Calculated properties

## clean MgO(100) slab, surface Mg atom (bonded to 5 O, and to F of the adsorbate; 0.2 Å above the adsorbate-free surface's top heavy atom) beside reacted HF (split into F (on Mg) and H (on O)), adsorbed at an areal density of 0.71/nm²
r2SCAN+rVV10 results
remark: other products may be lower
minimum Mg–O bond length: 2.01 Å
max. Mg-O bond distance: 2.38 Å
Mg–F bond length to the adsorbate: 1.94 Å